Simulation summary

La2Ni2In in Pbam, r2SCAN structure, axes c < a < b by r2SCAN + Boltzmann transport with a constant mean free path (remark: not checked against measurements) -> transverse Lorentz-force magnetoresistance Δρ/ρ (mean over three axes, B × MFP = 100 T nm) 4.3 %, transverse Lorentz-force magnetoresistance Δρ/ρ (mean over three axes, B × MFP = 1000 T nm) 78 %, orbital magnetoresistance with field parallel to current (average of three axes, B times mean free path = 100 T nm) 1.6 %, orbital magnetoresistance with field parallel to current (average of three axes, B times mean free path = 1000 T nm) 25 %
bct indium, r2SCAN-optimized geometry by PBEsol + Boltzmann transport with a constant mean free path (remark: not checked against measurements) -> transverse Lorentz-force magnetoresistance Δρ/ρ (mean over three axes, B × MFP = 100 T nm) 0.84 %, transverse Lorentz-force magnetoresistance Δρ/ρ (mean over three axes, B × MFP = 1000 T nm) 18 %, orbital magnetoresistance with field parallel to current (average of three axes, B times mean free path = 100 T nm) 0.37 %, orbital magnetoresistance with field parallel to current (average of three axes, B times mean free path = 1000 T nm) 7.2 %
Lu4PdGa12 in Im-3m, r2SCAN structure by r2SCAN + SOC + Boltzmann transport with a constant mean free path (remark: not checked against measurements) -> transverse Lorentz-force magnetoresistance Δρ/ρ (mean over three axes, B × MFP = 100 T nm) 8.4 %, transverse Lorentz-force magnetoresistance Δρ/ρ (mean over three axes, B × MFP = 1000 T nm) 240 %, orbital magnetoresistance with field parallel to current (average of three axes, B times mean free path = 100 T nm) 4.7 %, orbital magnetoresistance with field parallel to current (average of three axes, B times mean free path = 1000 T nm) 40 %
Ba-Pt-Sn compound BaPtSn₃ in I4mm, No. 107, r2SCAN-optimized geometry by LAK + Boltzmann transport with a constant mean free path (remark: not checked against measurements) -> transverse Lorentz-force magnetoresistance Δρ/ρ (mean over three axes, B × MFP = 100 T nm) 1.9 %, transverse Lorentz-force magnetoresistance Δρ/ρ (mean over three axes, B × MFP = 1000 T nm) 48 %, orbital magnetoresistance with field parallel to current (average of three axes, B times mean free path = 100 T nm) 0.98 %, orbital magnetoresistance with field parallel to current (average of three axes, B times mean free path = 1000 T nm) 16 %
hafnium copper antimonide (Hf₂CuSb₃) in P4̄m2, No. 115, r2SCAN-optimized geometry by LAK + Boltzmann transport with a constant mean free path (remark: not checked against measurements) -> transverse Lorentz-force magnetoresistance Δρ/ρ (mean over three axes, B × MFP = 100 T nm) 1.3 %, transverse Lorentz-force magnetoresistance Δρ/ρ (mean over three axes, B × MFP = 1000 T nm) 47 %, orbital magnetoresistance with field parallel to current (average of three axes, B times mean free path = 100 T nm) 0.40 %, orbital magnetoresistance with field parallel to current (average of three axes, B times mean free path = 1000 T nm) 6.0 %
AlB2-type BaGa2 in P6/mmm, r2SCAN structure by HSE06 + Boltzmann transport with a constant mean free path (remark: not checked against measurements) -> transverse Lorentz-force magnetoresistance Δρ/ρ (mean over three axes, B × MFP = 100 T nm) 1.0 %, transverse Lorentz-force magnetoresistance Δρ/ρ (mean over three axes, B × MFP = 1000 T nm) 23 %, orbital magnetoresistance with field parallel to current (average of three axes, B times mean free path = 100 T nm) 0.21 %, orbital magnetoresistance with field parallel to current (average of three axes, B times mean free path = 1000 T nm) 7.6 %
La-Tl compound La₃Tl₅ in Cmcm, No. 63, r²SCAN geometry, b < a < c setting by LAK + Boltzmann transport with a constant mean free path (remark: not checked against measurements) -> transverse Lorentz-force magnetoresistance Δρ/ρ (mean over three axes, B × MFP = 100 T nm) 4.7 %, transverse Lorentz-force magnetoresistance Δρ/ρ (mean over three axes, B × MFP = 1000 T nm) 89 %, orbital magnetoresistance with field parallel to current (average of three axes, B times mean free path = 100 T nm) 1.9 %, orbital magnetoresistance with field parallel to current (average of three axes, B times mean free path = 1000 T nm) 26 %
lithium cobalt germanide (LiCo₆Ge₆) in P6/mmm, No. 191, r2SCAN-optimized geometry by r2SCAN + SOC + Boltzmann transport with a constant mean free path (remark: not checked against measurements) -> transverse Lorentz-force magnetoresistance Δρ/ρ (mean over three axes, B × MFP = 100 T nm) 2.3 %, transverse Lorentz-force magnetoresistance Δρ/ρ (mean over three axes, B × MFP = 1000 T nm) 43 %, orbital magnetoresistance with field parallel to current (average of three axes, B times mean free path = 100 T nm) 1.3 %, orbital magnetoresistance with field parallel to current (average of three axes, B times mean free path = 1000 T nm) 26 %
Mo3B2 in P4/mbm, r2SCAN structure by PBEsol + Boltzmann transport with a constant mean free path (remark: not checked against measurements) -> transverse Lorentz-force magnetoresistance Δρ/ρ (mean over three axes, B × MFP = 100 T nm) 1.8 %, transverse Lorentz-force magnetoresistance Δρ/ρ (mean over three axes, B × MFP = 1000 T nm) 33 %, orbital magnetoresistance with field parallel to current (average of three axes, B times mean free path = 100 T nm) 0.73 %, orbital magnetoresistance with field parallel to current (average of three axes, B times mean free path = 1000 T nm) 12 %
perovskite LaPdO₃, r2SCAN-relaxed structure, c < a < b by r2SCAN + SOC + Boltzmann transport with a constant mean free path (remark: not checked against measurements) -> transverse Lorentz-force magnetoresistance Δρ/ρ (mean over three axes, B × MFP = 100 T nm) 2.5 %, transverse Lorentz-force magnetoresistance Δρ/ρ (mean over three axes, B × MFP = 1000 T nm) 50 %, orbital magnetoresistance with field parallel to current (average of three axes, B times mean free path = 100 T nm) 1.1 %, orbital magnetoresistance with field parallel to current (average of three axes, B times mean free path = 1000 T nm) 13 %
Nb3Ru5B2 in P4/mbm, r2SCAN structure by r2SCAN + Boltzmann transport with a constant mean free path (remark: not checked against measurements) -> transverse Lorentz-force magnetoresistance Δρ/ρ (mean over three axes, B × MFP = 100 T nm) 0.51 %, transverse Lorentz-force magnetoresistance Δρ/ρ (mean over three axes, B × MFP = 1000 T nm) 29 %, orbital magnetoresistance with field parallel to current (average of three axes, B times mean free path = 100 T nm) 0.28 %, orbital magnetoresistance with field parallel to current (average of three axes, B times mean free path = 1000 T nm) 13 %
strontium platinum arsenide (SrPt₂As₂) in P2₁/c, No. 14, crystal structure from r²SCAN, cell edges b, c, a in order of increasing length by r2SCAN + SOC + Boltzmann transport with a constant mean free path (remark: not checked against measurements) -> transverse Lorentz-force magnetoresistance Δρ/ρ (mean over three axes, B × MFP = 100 T nm) 3.8 %, transverse Lorentz-force magnetoresistance Δρ/ρ (mean over three axes, B × MFP = 1000 T nm) 87 %, orbital magnetoresistance with field parallel to current (average of three axes, B times mean free path = 100 T nm) 1.9 %, orbital magnetoresistance with field parallel to current (average of three axes, B times mean free path = 1000 T nm) 27 %